Calculated properties

Compound & Symmetry & System & Method & Result \\
\hline
PdRh$_{2}$ & P$\bar{3}$m1 & - & HSE06 & density of states N(E) averaged over approximately E$_{F}$ ± 0.4 eV 1.075 states/eV per atom \\
CoTaTi$_{2}$ & P4/mmm & - & mBEEF & density of states N(E) averaged over approximately E$_{F}$ ± 0.4 eV 0.990 states/eV per atom \\
La2Ag3Zn4In & P-4m2 & neutral La-on-Ag antisite (4-fold site), 30-atom cell & r²SCAN+SOC & density of states N(E) averaged over approximately E$_{F}$ ± 0.4 eV 0.632 states/eV per atom \\
hexagonal zirconium monoxide & - & P incorporated on the O sublattice (P$_\text{O}$), 1 in 18 & HSE06 & density of states N(E) averaged over approximately E$_{F}$ ± 0.4 eV 0.073 states/eV per atom \\
ordered ReO3-type ZrFeF$_{6}$ & - & - & LDA & density of states N(E) averaged over approximately E$_{F}$ ± 0.4 eV 0.489 states/eV per atom; electron spin polarization in an energy window around E$_{F}$ -100 %; maximum local spin moment 3.400 μ_B \\
Hf4SbAs2P & P-6m2 & Ga substituting for Sb, 1 in 4 & OFR2 & density of states N(E) averaged over approximately E$_{F}$ ± 0.4 eV 0.367 states/eV per atom \\
BaAu6Si8 & R-3 & Ge substituting for Si (6-fold site), 1 in 16 & PBEsol & density of states N(E) averaged over approximately E$_{F}$ ± 0.4 eV 0.352 states/eV per atom \\
Au$_{4}$Sr$_{2}$Ge$_{3}$As & P$\bar{4}$m2 & neutral Au vacancy (V$_\text{Au}$) (site 1 of 3), 30-atom cell & r2SCAN & density of states N(E) averaged over approximately E$_{F}$ ± 0.4 eV 0.378 states/eV per atom \\